Within r2SCAN with HSE06 band edges, a Pt$_2$Ge/InGaAs$_2$(110) Schottky contact (remark: this method failed a lab check: a barrier's change between two contacts on one III–V crystal; this method failed a lab check: a barrier's change between two nitrides or other such compounds on Si or Ge) is found to have an n-type Schottky barrier of 0.0638 eV and a p-type Schottky barrier of 0.455 eV.
tetragonal Nb$_3$Si(100)/triclinic HfZrO$_4$(001) [baddeleyite (001)] was studied in r2SCAN+rVV10 with HSE06 band edges (remark: this method failed a lab check: a barrier's change between two metals on one substrate), where its n-type Schottky barrier equals 1.04 eV and its p-type Schottky barrier equals 4.33 eV.
Pm-3m HfRu(110) on Cm B4C(010) was studied in r2SCAN+rVV10 with HSE06 band edges (remark: this method failed a lab check: a barrier's change between two metals on one substrate), where its n-type Schottky barrier equals 2.44 eV and its p-type Schottky barrier equals 1.34 eV.
Ir(001) on top of La$_2$SiO$_5$(100) (X1 oxyorthosilicate structure) was studied in r2SCAN+rVV10 with HSE06 band edges, where its n-type Schottky barrier equals 3.37 eV.
Within r2SCAN+rVV10 with HSE06 band edges, Au(111) on top of LaAlO$_3$(10$\bar{1}$0) (rhombohedral perovskite structure) is found to have an n-type Schottky barrier of 2.43 eV.
Ag(111) on top of TiO$_2$(101) (rutile structure) was studied in r2SCAN+rVV10 with HSE06 band edges, where its n-type Schottky barrier equals 0.435 eV. In experiments on Ag on TiO2, the Schottky barrier for electrons is 0.9 eV (film, approximate, after annealing at 250 C in air, I-V).
Within r2SCAN+rVV10 with HSE06 band edges, Ni(111) on top of LiTaO$_3$(10$\bar{1}$0) (lithium niobate structure) is found to have an n-type Schottky barrier of 1.57 eV.
fcc Pt(100)/anti-Ruddlesden-Popper Ca$_4$P$_2$O(001) was studied in r2SCAN+rVV10 with HSE06 band edges (remark: this method failed a lab check: a barrier's change between two metals on one substrate), where its n-type Schottky barrier equals 0.419 eV and its p-type Schottky barrier equals 1.62 eV.
Within r2SCAN+rVV10 with HSE06 band edges, fcc Au(100)/tetragonal LaOBr(001) (remark: this method failed a lab check: a barrier's change between two metals on one substrate) is found to have an n-type Schottky barrier of 1.76 eV and a p-type Schottky barrier of 3.26 eV.
Co(0001) on ZnGa2O4(001) (spinel structure) was studied in r2SCAN+rVV10 with HSE06 band edges, where its n-type Schottky barrier equals 1.14 eV.
cubic ScSe(100)/cubic K$_2$Se(111) was studied in r2SCAN+rVV10 with HSE06 band edges (remark: this method failed a lab check: a barrier's change between two metals on one substrate), where its n-type Schottky barrier equals 0.352 eV and its p-type Schottky barrier equals 2.61 eV.
P63/mmc La(0001) on P63mc GaN(0001)B, fit 2 was studied in r2SCAN+rVV10 with HSE06 band edges (remark: this method failed a lab check: a barrier's change between two metals on one substrate), where its n-type Schottky barrier equals 0.575 eV and its p-type Schottky barrier equals 2.62 eV.
Ir(001) on top of ThO$_2$(111) (fluorite structure) was studied in r2SCAN+rVV10 with HSE06 band edges, where its n-type Schottky barrier equals 2.96 eV.
Within r2SCAN+rVV10 with HSE06 band edges, Ni(001) on top of ZrO$_2$(210) (polar orthorhombic hafnia structure) is found to have an n-type Schottky barrier of 1.81 eV. Measurements on Ni on ZrO2 find a Schottky barrier for electrons of 3.2 eV (ALD film on (100) Si, internal photoemission).
Within r2SCAN+rVV10 with HSE06 band edges, cubic ZrC(100)/cubic BaSe(100) (remark: this method failed a lab check: a barrier's change between two metals on one substrate) is found to have an n-type Schottky barrier of 1.12 eV and a p-type Schottky barrier of 1.54 eV.
cubic TaC(100)/SiC(110) [F$\bar{4}$3m] was studied in r2SCAN+rVV10 with HSE06 band edges (remark: this method failed a lab check: a barrier's change between two metals on one substrate), where its n-type Schottky barrier equals 0.483 eV and its p-type Schottky barrier equals 1.74 eV.